Relaxed structures from a DFT study of P on Si's site at the Si core of the basal 90° Shockley partial in SiC (P63mc)

They can include metastable forms and reference structures, such as a clean host or a free molecule. Learned potentials proposed many of the starting structures, and made any amorphous part.

The defect in the dipole's cell (C448PSi447, charge +1), relaxed in r2SCAN:
896
Lattice="19.5304 -20.1947 -1.4829 17.7455 20.1947 1.5496 0 0 12.3107" pbc="T T T"
C 7.011 -2.979 -0.084
Si 5.334 -2.252 -0.104
C 19.104 -17.971 -0.036
Si 20.902 -17.345 -0.037
C 20.984 -15.452 -0.012
C 15.689 -15.425 -0.016
Si 17.463 -14.801 -0.01
Si 22.776 -14.827 -0.005
C 17.498 -12.908 0.012
C 22.815 -12.921 0.022
Si 15.736 -12.276 0.014
Si 21.041 -12.286 0.02
Si 26.389 -12.314 0.046
C 10.427 -10.416 0.024
C 15.734 -10.396 0.033
C 21.051 -10.391 0.04
Si 13.961 -9.779 0.033
Si 19.272 -9.76 0.041
Si 24.619 -9.747 0.049
C 8.647 -7.952 0.005
Si 10.421 -7.356 0.038
C 31.814 -5.316 0.026
Si 6.936 -4.85 -0.033
Si 28.179 -4.575 0.036
C 33.737 -2.811 -0.009
C 28.169 -2.601 0.001
Si 31.967 -2.149 -0.024
C 26.4 -10.396 0.052
C 13.939 -7.9 0.052
C 19.249 -7.863 0.061
C 24.616 -7.83 0.065
C 29.974 -7.824 0.052
Si 15.696 -7.259 0.061
Si 21.022 -7.231 0.067
Si 26.399 -7.177 0.066
C 10.411 -5.508 0.062
C 15.643 -5.375 0.086
C 20.967 -5.338 0.089
C 26.383 -5.255 0.081
Si 12.139 -4.818 0.085
Si 17.391 -4.727 0.092
Si 22.737 -4.693 0.096
C 12.083 -2.934 0.133
C 17.276 -2.834 0.116
C 22.62 -2.798 0.126
Si 15.481 -2.219 0.126
Si 20.792 -2.188 0.12
Si 26.225 -2.075 0.132
C 20.575 -0.302 0.14
Si 18.769 0.322 0.13
Si 10.321 -2.406 0.157
C 15.255 -0.333 0.153
Si 13.427 0.279 0.199
Si 24.047 0.368 0.196
C 25.841 -0.219 0.301
C 9.896 -0.573 0.453
C 8.309 -0.558 1.1
C 29.621 -0.194 1.302
C 4.437 -2.876 1.447
Si 7.89 -2.39 1.441
Si 2.713 -2.213 1.45
C 2.931 -0.32 1.41
Si 4.759 0.293 1.364
Si 31.412 0.387 1.423
C 4.938 2.183 1.429
Si 6.778 2.768 1.437
Si 18.245 -17.333 1.505
C 23.657 -15.472 1.53
C 18.328 -15.442 1.526
Si 14.833 -14.777 1.527
Si 20.11 -14.812 1.531
C 14.855 -12.894 1.549
Si 7.769 -7.348 1.537
C 7.779 -5.495 1.521
C 30.999 -2.758 1.528
Si 34.669 -2.184 1.523
Si 29.208 -2.05 1.499
C 34.881 -0.292 1.487
Si 36.684 0.333 1.498
C 31.586 2.275 1.497
Si 33.361 2.882 1.51
Si 28.167 3.02 1.525
C 6.821 4.676 1.494
C 28.178 4.869 1.54
Si 29.949 5.45 1.538
Si 10.431 10.439 1.544
C 15.801 12.31 1.53
C 21.1 12.282 1.534
Si 17.582 12.934 1.527
Si 22.873 12.89 1.535
Si 12.241 12.976 1.528
C 17.645 14.824 1.505
C 22.909 14.763 1.511
Si 14.098 15.486 1.502
Si 19.434 15.454 1.5
C 19.555 17.348 1.468
Si 17.811 17.997 1.468
C 20.151 -12.913 1.554
C 25.489 -12.945 1.577
Si 13.091 -12.272 1.551
Si 18.383 -12.283 1.555
Si 23.712 -12.294 1.567
C 13.085 -10.406 1.569
C 18.387 -10.394 1.575
C 23.725 -10.389 1.584
Si 11.312 -9.807 1.567
Si 16.613 -9.765 1.576
Si 21.942 -9.754 1.583
Si 27.291 -9.746 1.594
C 11.3 -7.945 1.577
C 16.587 -7.875 1.597
C 21.928 -7.85 1.602
C 27.297 -7.818 1.601
Si 13.054 -7.297 1.593
Si 18.351 -7.243 1.603
Si 23.706 -7.209 1.607
Si 29.079 -7.169 1.589
C 13.018 -5.424 1.62
C 18.294 -5.355 1.626
C 23.665 -5.309 1.628
C 29.093 -5.235 1.576
Si 9.543 -4.916 1.602
Si 14.752 -4.752 1.63
Si 20.053 -4.714 1.632
Si 30.923 -4.659 1.562
Si 25.445 -4.645 1.631
C 10.511 2.086 1.648
C 21.248 2.232 1.647
C 26.43 2.39 1.639
Si 12.304 2.769 1.648
Si 17.7 2.836 1.641
Si 22.987 2.874 1.646
C 12.238 4.673 1.604
C 17.615 4.728 1.612
C 22.921 4.761 1.611
Si 8.627 5.288 1.561
Si 14.021 5.332 1.604
Si 19.379 5.364 1.608
Si 24.665 5.429 1.596
C 8.637 7.22 1.555
C 13.995 7.241 1.579
C 19.342 7.261 1.583
C 24.643 7.3 1.578
C 29.953 7.32 1.558
Si 12.205 7.865 1.57
Si 17.559 7.88 1.579
Si 22.872 7.891 1.579
Si 28.181 7.92 1.562
C 12.211 9.779 1.55
C 17.555 9.772 1.557
C 22.855 9.765 1.562
Si 15.778 10.409 1.551
Si 21.092 10.399 1.556
Si 26.4 10.38 1.566
C 9.556 -3.087 1.667
C 14.65 -2.859 1.662
C 19.933 -2.82 1.656
C 25.351 -2.745 1.669
Si 12.867 -2.26 1.682
Si 18.125 -2.202 1.656
Si 23.486 -2.157 1.669
C 17.919 -0.315 1.671
C 23.218 -0.278 1.721
Si 16.106 0.309 1.683
Si 21.418 0.338 1.683
C 15.938 2.203 1.651
C 12.577 -0.377 1.764
Si 10.705 0.186 1.892
Si 26.624 0.544 1.883
Si 7.493 0.208 2.747
Si 28.833 0.548 2.805
C 5.619 -0.361 2.875
C 19.104 -17.971 3.041
Si 20.902 -17.345 3.041
Si 6.937 -4.85 3.044
C 7.011 -2.98 2.993
Si 5.333 -2.253 2.974
C 32.238 -0.262 2.976
Si 2.073 0.321 2.957
Si 34.036 0.35 3.02
C 7.686 2.105 2.967
C 2.241 2.212 2.981
C 34.206 2.239 3.046
C 29.008 2.395 3.042
Si 4.056 2.827 2.975
Si 30.768 2.943 3.044
Si 5.93 5.333 3.034
C 14.977 14.841 3.045
C 20.29 14.806 3.044
Si 22.071 15.425 3.039
Si 16.777 15.467 3.039
C 16.896 17.362 3.013
C 20.984 -15.452 3.066
C 15.689 -15.425 3.062
Si 17.463 -14.802 3.068
Si 22.776 -14.827 3.073
C 17.498 -12.908 3.09
C 22.815 -12.921 3.1
Si 15.736 -12.276 3.091
Si 21.041 -12.286 3.098
Si 26.389 -12.314 3.123
C 10.423 -10.416 3.104
C 15.734 -10.396 3.111
C 21.052 -10.391 3.118
C 26.4 -10.396 3.129
Si 13.962 -9.779 3.111
Si 19.272 -9.76 3.118
Si 24.619 -9.747 3.127
C 8.646 -7.952 3.083
C 13.94 -7.9 3.129
C 19.249 -7.863 3.138
C 24.616 -7.83 3.143
C 29.974 -7.824 3.129
Si 10.422 -7.356 3.115
Si 15.696 -7.258 3.138
Si 21.022 -7.231 3.144
Si 26.399 -7.177 3.144
C 10.41 -5.508 3.14
C 31.813 -5.316 3.104
Si 28.179 -4.575 3.114
C 33.736 -2.811 3.069
C 28.169 -2.601 3.078
Si 31.967 -2.149 3.053
Si 9.545 2.693 3.139
C 9.528 4.627 3.118
C 14.937 4.711 3.149
C 25.545 4.832 3.136
C 30.811 4.817 3.071
Si 11.32 5.297 3.133
Si 16.709 5.353 3.145
Si 22.031 5.378 3.145
Si 27.302 5.465 3.09
C 11.312 7.221 3.11
C 16.675 7.254 3.122
C 21.996 7.267 3.122
C 27.294 7.326 3.1
Si 9.53 7.866 3.094
Si 14.885 7.872 3.115
Si 20.223 7.881 3.119
Si 25.522 7.91 3.111
C 9.539 9.789 3.083
C 14.889 9.773 3.095
C 20.208 9.767 3.108
C 25.509 9.772 3.106
Si 13.107 10.418 3.087
Si 18.439 10.407 3.092
Si 23.742 10.387 3.093
C 13.128 12.329 3.07
C 18.459 12.3 3.07
C 23.739 12.258 3.079
Si 14.918 12.946 3.065
Si 20.232 12.922 3.063
C 15.643 -5.375 3.164
C 20.967 -5.338 3.166
C 26.383 -5.255 3.158
Si 12.139 -4.818 3.163
Si 17.391 -4.727 3.169
Si 22.737 -4.693 3.173
C 12.083 -2.934 3.211
C 17.276 -2.834 3.194
C 22.62 -2.798 3.204
Si 10.32 -2.406 3.234
Si 15.481 -2.219 3.203
Si 20.792 -2.188 3.198
Si 26.225 -2.075 3.21
C 15.255 -0.333 3.231
C 20.575 -0.302 3.217
Si 18.769 0.322 3.208
C 13.246 2.171 3.199
C 18.605 2.217 3.184
C 23.867 2.261 3.191
Si 15.019 2.818 3.184
Si 20.356 2.85 3.181
Si 25.57 2.969 3.175
C 20.275 4.741 3.152
Si 13.427 0.279 3.276
Si 24.047 0.368 3.274
C 25.841 -0.219 3.379
C 9.896 -0.574 3.531
C 8.308 -0.559 4.178
C 29.621 -0.194 4.379
Si 4.759 0.293 4.441
C 4.436 -2.88 4.525
Si 7.889 -2.391 4.519
Si 2.713 -2.214 4.528
C 2.932 -0.321 4.487
Si 31.412 0.387 4.501
C 4.938 2.183 4.506
Si 6.778 2.768 4.515
C 19.556 17.344 4.548
Si 17.811 17.995 4.546
C 18.008 19.889 4.519
Si 18.245 -17.333 4.582
C 23.657 -15.472 4.608
C 18.328 -15.442 4.603
Si 14.833 -14.777 4.605
Si 20.11 -14.812 4.608
C 14.855 -12.894 4.627
C 20.151 -12.913 4.632
Si 13.091 -12.272 4.628
Si 18.383 -12.283 4.633
Si 23.712 -12.294 4.644
C 13.085 -10.406 4.646
Si 11.312 -9.806 4.644
Si 7.773 -7.348 4.614
C 7.778 -5.496 4.598
Si 30.923 -4.659 4.64
C 30.999 -2.758 4.606
Si 34.669 -2.184 4.601
Si 29.208 -2.05 4.577
C 34.881 -0.292 4.564
Si 36.684 0.333 4.576
C 31.586 2.275 4.574
Si 33.361 2.882 4.588
Si 28.167 3.02 4.603
C 6.82 4.676 4.571
C 28.178 4.869 4.619
Si 8.627 5.288 4.638
Si 29.949 5.451 4.616
C 8.637 7.22 4.633
C 29.952 7.32 4.637
Si 12.203 7.865 4.647
Si 28.179 7.92 4.64
C 12.209 9.779 4.628
C 17.565 9.771 4.642
C 22.856 9.763 4.638
Si 10.429 10.44 4.621
Si 15.778 10.409 4.631
Si 21.104 10.406 4.626
Si 26.395 10.381 4.643
C 15.801 12.31 4.608
C 21.102 12.283 4.61
Si 17.58 12.935 4.601
Si 22.875 12.894 4.608
Si 12.241 12.976 4.605
C 17.645 14.823 4.583
C 22.908 14.764 4.588
Si 19.434 15.449 4.578
Si 14.097 15.487 4.579
C 25.489 -12.945 4.654
C 18.387 -10.394 4.653
C 23.725 -10.389 4.661
Si 16.613 -9.765 4.654
Si 21.942 -9.754 4.661
Si 27.291 -9.746 4.672
C 11.3 -7.945 4.655
C 16.587 -7.875 4.674
C 21.928 -7.85 4.68
C 27.296 -7.818 4.679
Si 13.054 -7.297 4.67
Si 18.351 -7.243 4.681
Si 23.706 -7.209 4.685
Si 29.079 -7.169 4.667
C 13.018 -5.424 4.697
C 18.294 -5.355 4.704
C 23.665 -5.31 4.706
C 29.093 -5.235 4.654
Si 9.543 -4.916 4.68
Si 14.752 -4.752 4.707
Si 20.053 -4.714 4.71
Si 25.445 -4.645 4.709
C 9.556 -3.087 4.745
C 14.65 -2.859 4.74
C 19.933 -2.82 4.734
C 25.351 -2.745 4.746
Si 18.125 -2.202 4.734
Si 23.486 -2.157 4.747
C 17.919 -0.315 4.748
C 10.51 2.085 4.726
C 15.939 2.204 4.728
C 21.249 2.23 4.724
C 26.43 2.391 4.717
Si 12.304 2.769 4.725
Si 17.701 2.836 4.718
Si 22.987 2.873 4.723
C 12.238 4.673 4.682
C 17.617 4.73 4.69
C 22.921 4.761 4.688
Si 14.02 5.331 4.681
Si 19.38 5.364 4.687
Si 24.665 5.428 4.673
C 13.993 7.24 4.656
C 19.344 7.27 4.668
C 24.642 7.301 4.655
Si 17.558 7.879 4.659
Si 22.872 7.888 4.653
Si 12.867 -2.26 4.759
C 12.577 -0.377 4.842
C 23.218 -0.278 4.799
Si 16.106 0.309 4.761
Si 21.418 0.337 4.76
Si 10.705 0.186 4.97
Si 26.623 0.544 4.961
Si 7.492 0.207 5.824
Si 28.833 0.548 5.883
C 5.619 -0.362 5.952
Si 2.073 0.321 6.035
C 7.685 2.105 6.045
C 19.104 -17.971 6.119
Si 20.902 -17.345 6.119
C 20.984 -15.452 6.143
C 15.689 -15.425 6.14
Si 17.463 -14.802 6.145
Si 6.935 -4.855 6.123
C 7.008 -2.984 6.071
C 33.736 -2.811 6.146
Si 5.333 -2.253 6.051
Si 31.967 -2.149 6.131
C 32.238 -0.263 6.054
Si 34.036 0.35 6.098
C 2.241 2.212 6.058
C 34.206 2.239 6.124
C 29.008 2.395 6.12
Si 4.056 2.827 6.053
Si 30.768 2.943 6.121
C 30.812 4.817 6.149
Si 5.93 5.333 6.111
C 13.128 12.329 6.147
C 18.456 12.3 6.149
Si 14.917 12.947 6.142
Si 20.225 12.912 6.132
C 14.976 14.841 6.122
C 20.293 14.793 6.128
Si 22.071 15.421 6.117
Si 16.775 15.468 6.117
C 16.895 17.362 6.091
Si 22.776 -14.827 6.151
C 17.498 -12.908 6.168
C 22.815 -12.921 6.177
Si 15.736 -12.276 6.169
Si 21.041 -12.286 6.176
Si 26.389 -12.314 6.201
C 10.423 -10.415 6.179
C 15.734 -10.396 6.188
C 21.052 -10.391 6.195
C 26.4 -10.396 6.207
Si 13.962 -9.779 6.188
Si 19.272 -9.76 6.196
Si 24.619 -9.747 6.205
C 8.646 -7.951 6.161
C 13.94 -7.9 6.207
C 19.249 -7.863 6.216
C 24.616 -7.83 6.22
C 29.974 -7.824 6.207
Si 10.422 -7.355 6.193
Si 15.696 -7.258 6.216
Si 21.022 -7.231 6.222
Si 26.399 -7.177 6.222
C 10.411 -5.508 6.217
C 15.643 -5.375 6.241
C 20.967 -5.338 6.244
C 26.383 -5.255 6.236
C 31.813 -5.316 6.182
Si 12.139 -4.818 6.24
Si 17.392 -4.727 6.247
Si 28.179 -4.575 6.191
C 28.169 -2.601 6.156
Si 9.545 2.693 6.216
C 9.528 4.627 6.196
C 14.936 4.711 6.227
C 20.276 4.738 6.23
C 25.544 4.835 6.215
Si 11.32 5.297 6.211
Si 16.708 5.351 6.223
Si 22.032 5.372 6.222
Si 27.301 5.466 6.168
C 11.311 7.221 6.188
C 16.672 7.252 6.199
C 21.996 7.265 6.198
C 27.291 7.328 6.178
Si 9.53 7.866 6.172
Si 14.882 7.872 6.192
Si 20.225 7.864 6.206
Si 25.518 7.911 6.188
C 9.538 9.789 6.161
C 14.884 9.772 6.171
C 20.237 9.785 6.228
C 25.497 9.772 6.19
Si 13.103 10.418 6.164
Si 18.426 10.413 6.181
Si 23.735 10.394 6.16
C 23.738 12.259 6.154
Si 22.737 -4.693 6.251
C 12.083 -2.934 6.288
C 17.276 -2.834 6.271
C 22.62 -2.798 6.281
Si 10.32 -2.406 6.312
Si 15.481 -2.219 6.281
Si 20.792 -2.188 6.276
Si 26.225 -2.075 6.288
C 15.255 -0.333 6.308
C 20.575 -0.303 6.295
Si 18.769 0.321 6.285
C 13.246 2.171 6.277
C 18.605 2.216 6.261
C 23.867 2.261 6.269
Si 15.019 2.817 6.262
Si 20.356 2.847 6.258
Si 25.57 2.97 6.254
Si 13.427 0.278 6.354
Si 24.047 0.368 6.351
C 25.841 -0.219 6.457
C 9.896 -0.574 6.608
C 8.308 -0.56 7.255
C 29.621 -0.194 7.457
Si 4.759 0.293 7.519
C 4.436 -2.881 7.602
Si 7.89 -2.392 7.597
Si 2.714 -2.214 7.604
C 2.931 -0.321 7.565
C 34.881 -0.292 7.642
Si 31.412 0.387 7.579
C 4.938 2.183 7.583
Si 6.778 2.768 7.593
C 6.82 4.676 7.649
C 19.555 17.344 7.623
Si 17.81 17.996 7.624
C 18.008 19.889 7.597
Si 18.245 -17.333 7.66
C 23.657 -15.472 7.686
C 18.328 -15.442 7.681
Si 14.833 -14.777 7.682
Si 20.11 -14.812 7.686
C 14.855 -12.894 7.704
C 20.151 -12.913 7.71
C 25.489 -12.945 7.732
Si 13.091 -12.272 7.706
Si 18.383 -12.283 7.711
Si 23.712 -12.294 7.722
C 13.085 -10.406 7.723
C 18.387 -10.394 7.73
C 23.725 -10.389 7.739
Si 11.312 -9.806 7.721
Si 16.613 -9.765 7.731
Si 21.942 -9.754 7.739
Si 27.291 -9.746 7.75
C 11.3 -7.945 7.732
Si 7.773 -7.348 7.695
Si 13.054 -7.297 7.748
Si 29.079 -7.169 7.745
C 7.778 -5.496 7.677
C 29.093 -5.235 7.732
Si 30.923 -4.659 7.718
C 30.999 -2.758 7.684
Si 34.669 -2.184 7.679
Si 29.208 -2.05 7.655
Si 36.684 0.333 7.654
C 31.586 2.275 7.652
Si 33.361 2.882 7.665
Si 28.167 3.02 7.68
C 28.178 4.87 7.696
Si 8.626 5.288 7.716
Si 29.949 5.451 7.693
C 8.637 7.22 7.71
C 13.992 7.24 7.734
C 19.338 7.256 7.739
C 24.633 7.312 7.733
C 29.952 7.321 7.714
Si 12.202 7.865 7.725
Si 17.552 7.875 7.734
Si 22.859 7.876 7.735
Si 28.179 7.921 7.718
C 12.208 9.779 7.706
C 17.55 9.769 7.712
C 22.796 9.783 7.718
Si 10.429 10.44 7.699
Si 15.769 10.409 7.706
P 21.09 10.392 7.711
Si 26.396 10.382 7.721
C 21.1 12.218 7.691
C 15.801 12.31 7.685
Si 17.578 12.939 7.682
Si 22.889 12.881 7.691
Si 12.24 12.976 7.683
C 17.644 14.825 7.66
C 22.901 14.75 7.666
Si 14.097 15.487 7.657
Si 19.432 15.451 7.655
C 16.587 -7.875 7.752
C 21.928 -7.85 7.758
C 27.296 -7.818 7.757
Si 18.351 -7.243 7.758
Si 23.706 -7.209 7.763
C 13.018 -5.424 7.775
C 18.294 -5.355 7.781
C 23.665 -5.31 7.783
Si 9.543 -4.916 7.757
Si 14.752 -4.752 7.785
Si 20.053 -4.714 7.787
Si 25.445 -4.645 7.786
C 9.556 -3.087 7.822
C 14.651 -2.859 7.817
C 19.933 -2.82 7.812
C 25.351 -2.745 7.824
Si 12.868 -2.26 7.837
Si 18.125 -2.202 7.812
Si 23.486 -2.157 7.825
C 17.919 -0.315 7.826
Si 16.105 0.308 7.838
Si 21.418 0.336 7.838
C 10.51 2.085 7.804
C 15.938 2.202 7.806
C 21.249 2.23 7.802
C 26.43 2.391 7.794
Si 12.304 2.769 7.803
Si 17.7 2.834 7.796
Si 22.988 2.872 7.801
C 12.237 4.673 7.76
C 17.614 4.726 7.767
C 22.92 4.761 7.766
Si 14.019 5.331 7.759
Si 19.377 5.356 7.763
Si 24.662 5.431 7.752
C 12.577 -0.377 7.919
C 23.218 -0.278 7.877
Si 10.705 0.186 8.047
Si 26.624 0.544 8.038
Si 7.492 0.207 8.902
C 5.619 -0.361 9.029
Si 28.833 0.548 8.961
C 7.011 -2.98 9.149
Si 5.333 -2.253 9.129
C 32.238 -0.263 9.131
Si 2.073 0.321 9.113
C 7.685 2.104 9.122
C 2.241 2.212 9.135
Si 4.056 2.827 9.131
C 19.104 -17.971 9.196
Si 20.902 -17.345 9.196
C 20.984 -15.452 9.221
C 15.689 -15.425 9.217
Si 17.463 -14.802 9.223
Si 22.776 -14.827 9.228
C 17.498 -12.908 9.245
Si 15.736 -12.276 9.246
C 8.646 -7.952 9.238
Si 6.937 -4.85 9.201
C 33.736 -2.811 9.224
C 28.169 -2.601 9.234
Si 31.967 -2.149 9.209
Si 34.036 0.35 9.176
C 34.206 2.239 9.202
C 29.008 2.395 9.197
Si 30.768 2.943 9.199
C 30.812 4.817 9.226
Si 5.93 5.333 9.189
Si 27.301 5.466 9.245
C 9.538 9.789 9.238
C 14.884 9.772 9.249
C 20.238 9.786 9.202
Si 13.103 10.418 9.242
Si 18.426 10.414 9.237
C 13.128 12.329 9.225
C 18.456 12.3 9.224
C 23.738 12.259 9.237
Si 14.917 12.947 9.221
Si 20.225 12.913 9.238
C 14.976 14.841 9.2
C 20.293 14.793 9.193
Si 22.071 15.421 9.197
Si 16.775 15.468 9.195
C 16.896 17.362 9.168
C 22.815 -12.921 9.255
Si 21.041 -12.286 9.253
Si 26.389 -12.314 9.279
C 10.423 -10.416 9.254
C 15.734 -10.396 9.266
C 21.052 -10.391 9.273
C 26.4 -10.396 9.285
Si 13.962 -9.779 9.266
Si 19.272 -9.76 9.274
Si 24.619 -9.747 9.283
C 13.94 -7.9 9.285
C 19.249 -7.863 9.294
C 24.616 -7.83 9.298
C 29.974 -7.824 9.285
Si 10.422 -7.356 9.271
Si 15.696 -7.258 9.294
Si 21.022 -7.231 9.3
Si 26.399 -7.177 9.3
C 10.411 -5.508 9.295
C 15.643 -5.375 9.319
C 20.967 -5.338 9.322
C 26.383 -5.255 9.314
C 31.813 -5.316 9.26
Si 12.139 -4.818 9.318
Si 17.392 -4.727 9.325
Si 22.737 -4.693 9.329
Si 28.179 -4.575 9.269
C 17.276 -2.834 9.349
C 18.605 2.216 9.339
C 23.867 2.261 9.347
Si 9.545 2.693 9.294
Si 15.019 2.817 9.34
Si 20.357 2.847 9.336
Si 25.57 2.97 9.33
C 9.528 4.627 9.274
C 14.936 4.711 9.304
C 20.276 4.738 9.306
C 25.544 4.835 9.29
Si 11.32 5.297 9.289
Si 16.708 5.351 9.301
Si 22.032 5.372 9.302
C 11.311 7.221 9.266
C 16.672 7.252 9.276
C 21.996 7.266 9.279
C 27.291 7.328 9.254
Si 9.53 7.866 9.25
Si 14.882 7.872 9.27
Si 20.225 7.865 9.265
Si 25.518 7.911 9.269
C 25.497 9.772 9.254
Si 23.735 10.394 9.27
C 12.083 -2.934 9.366
C 22.62 -2.798 9.359
Si 10.32 -2.406 9.39
Si 15.481 -2.219 9.359
Si 20.792 -2.188 9.353
Si 26.225 -2.075 9.365
C 15.255 -0.333 9.386
C 20.575 -0.303 9.373
Si 13.427 0.278 9.431
Si 18.769 0.321 9.363
Si 24.047 0.368 9.429
C 13.246 2.171 9.355
C 25.841 -0.219 9.534
C 9.896 -0.573 9.685
C 8.309 -0.558 10.333
C 29.621 -0.194 10.535
C 2.931 -0.32 10.642
Si 4.759 0.293 10.597
Si 18.245 -17.333 10.738
C 4.437 -2.876 10.68
Si 7.891 -2.39 10.675
Si 2.713 -2.214 10.682
Si 29.208 -2.05 10.732
C 34.881 -0.292 10.72
Si 36.684 0.333 10.731
Si 31.412 0.386 10.656
C 4.938 2.183 10.661
C 31.586 2.275 10.73
Si 6.778 2.768 10.67
Si 33.361 2.882 10.743
C 6.82 4.676 10.726
C 17.645 14.823 10.737
C 22.909 14.764 10.745
Si 19.434 15.449 10.732
Si 14.097 15.487 10.735
C 19.556 17.343 10.699
Si 17.811 17.995 10.701
C 18.008 19.889 10.674
C 23.657 -15.472 10.763
C 18.328 -15.442 10.759
Si 14.833 -14.777 10.76
Si 20.11 -14.812 10.764
C 14.855 -12.894 10.782
C 20.151 -12.913 10.787
C 25.489 -12.945 10.81
Si 13.091 -12.272 10.783
Si 18.383 -12.283 10.788
Si 23.712 -12.294 10.8
C 13.085 -10.406 10.8
C 18.387 -10.394 10.808
C 23.725 -10.389 10.817
Si 11.312 -9.807 10.798
Si 16.613 -9.765 10.809
Si 21.942 -9.754 10.816
Si 27.291 -9.746 10.828
C 11.3 -7.945 10.81
C 16.587 -7.875 10.83
C 21.928 -7.85 10.835
C 27.297 -7.818 10.835
Si 7.769 -7.348 10.772
Si 13.054 -7.297 10.826
Si 18.351 -7.243 10.836
Si 23.706 -7.209 10.84
Si 29.079 -7.17 10.823
C 7.779 -5.495 10.754
C 29.093 -5.235 10.81
Si 9.543 -4.916 10.835
Si 30.924 -4.659 10.796
C 30.999 -2.758 10.761
Si 34.669 -2.184 10.756
Si 28.167 3.02 10.758
C 12.238 4.673 10.837
C 17.617 4.73 10.844
C 22.921 4.761 10.844
C 28.178 4.869 10.773
Si 8.627 5.288 10.794
Si 14.02 5.331 10.837
Si 19.38 5.364 10.839
Si 24.665 5.428 10.83
Si 29.949 5.451 10.771
C 8.637 7.22 10.788
C 13.993 7.24 10.812
C 19.344 7.269 10.81
C 24.642 7.301 10.811
C 29.952 7.32 10.791
Si 12.203 7.865 10.803
Si 17.558 7.878 10.809
Si 22.872 7.888 10.817
Si 28.179 7.92 10.795
C 12.209 9.779 10.784
C 17.565 9.771 10.783
C 22.856 9.764 10.797
Si 10.429 10.44 10.777
Si 15.778 10.409 10.781
Si 21.104 10.406 10.796
Si 26.394 10.381 10.798
C 15.801 12.31 10.762
C 21.102 12.283 10.768
Si 17.579 12.935 10.764
Si 22.875 12.894 10.773
Si 12.241 12.976 10.761
C 13.018 -5.424 10.853
C 18.294 -5.355 10.859
C 23.665 -5.31 10.861
Si 14.752 -4.752 10.863
Si 20.053 -4.714 10.865
Si 25.445 -4.645 10.864
C 9.557 -3.087 10.9
C 14.65 -2.859 10.895
C 19.933 -2.82 10.889
C 25.351 -2.745 10.902
Si 12.867 -2.26 10.915
Si 18.125 -2.202 10.889
Si 23.486 -2.157 10.902
C 17.919 -0.315 10.904
Si 16.106 0.309 10.916
Si 21.418 0.337 10.916
C 10.51 2.085 10.881
C 15.939 2.204 10.883
C 21.249 2.23 10.88
C 26.43 2.391 10.871
Si 12.304 2.769 10.881
Si 17.701 2.836 10.874
Si 22.987 2.873 10.879
C 12.577 -0.377 10.997
C 23.218 -0.278 10.954
Si 10.705 0.186 11.125
Si 26.623 0.544 11.116
Si 7.493 0.208 11.98
Si 28.833 0.548 12.038
C 5.62 -0.36 12.107
C 32.238 -0.263 12.209
Si 2.073 0.321 12.19
C 7.686 2.105 12.2
C 2.241 2.212 12.213
Si 4.056 2.826 12.208
C 16.896 17.362 12.246
Si 34.036 0.35 12.253
C 34.206 2.239 12.279
C 29.008 2.395 12.275
Si 30.768 2.943 12.276
C 30.811 4.817 12.304
Si 5.93 5.333 12.267
Si 27.302 5.465 12.323
C 11.312 7.221 12.344
C 27.294 7.326 12.332
Si 9.53 7.866 12.328
Si 14.885 7.872 12.347
Si 25.522 7.91 12.347
C 9.539 9.789 12.316
C 14.889 9.773 12.324
C 20.208 9.767 12.322
C 25.509 9.772 12.339
Si 13.107 10.418 12.319
Si 18.439 10.407 12.325
Si 23.742 10.387 12.336
C 13.128 12.329 12.302
C 18.458 12.3 12.302
C 23.739 12.258 12.312
Si 14.918 12.946 12.299
Si 20.232 12.922 12.306
C 14.977 14.841 12.277
C 20.29 14.806 12.277
Si 22.071 15.425 12.275
Si 16.777 15.467 12.273
C 13.246 2.171 12.432
C 18.605 2.217 12.417
C 23.867 2.261 12.424
Si 9.545 2.693 12.372
Si 15.019 2.818 12.417
Si 20.356 2.85 12.413
Si 25.57 2.969 12.408
C 9.528 4.627 12.351
C 14.937 4.711 12.382
C 20.275 4.741 12.383
C 25.545 4.832 12.369
Si 11.32 5.297 12.366
Si 16.709 5.353 12.378
Si 22.031 5.378 12.379
C 16.675 7.254 12.353
C 21.996 7.267 12.355
Si 20.223 7.881 12.352
C 18.007 19.89 13.752
